Calculated properties

Q: What does SevenNet-0 (machine-learned potential) give for A15 PtV₃ (+3% biaxial strain in the (110) plane, other dimensions held)?
A: The E_strained − E_unstrained is 31.28 meV per atom and the average in-plane stress (tensile positive) is 12.87 GPa.